Crystal, Symmetry, System, Method, Result
PdZrHfMg (110), P4mm, 11.5 Å slab, PBEsol, work function 3.9 eV
CdHg₄Se₄Te, Imm2, -, r2SCAN, calculated band gap 0.0 eV
Co₉Fe₂InN₃, P3̄m1, -, PBEsol+DMFT, largest lasting moment of a d shell in the paramagnet 2.891 μB; largest instantaneous moment of a d shell 3.005 μB
MoV₃ (010), Cmcm, 12.6 Å slab, PBEsol, work function 4.8 eV